formula; symmetry; system; theory; remark; result
HgCd2S3; P3m1, #156; +2% biaxial strain in the (0001) plane, other dimensions held; PBE; -; "mean nearest-neighbour (NN) spacing 2.603 angstrom; shortest Cd–X distance (X in the first shell) 2.595 angstrom; longest Cd bond length in the first coordination shell 2.612 angstrom"
NiFeZnO4; Imma, #74; +1% biaxial strain in the (100) plane; r2SCAN; -; "electronic DOS in a window of about ±0.4 eV centered on the Fermi energy 0.309 states/eV per atom; near-EF spin polarization 40.65 %; maximum local spin moment 3.193 μ_B"
Hf3Zr2TiN6; Cm; -; PBE; -; "length of lattice vector a 13.96 angstrom; cell parameter along the b axis 3.191 angstrom; cell length c 6.383 angstrom; density 10.19 g/cc; mean nearest-neighbour (NN) spacing 2.223 angstrom; conventional unit-cell parameter β 103.1 °"
GaB3SbAs3; R3m, #160; on the lattice of GaB3SbP3; HSE03; doubtful: the gap is so narrow that the bands may be crossed or inverted; calculated band gap 0.07 eV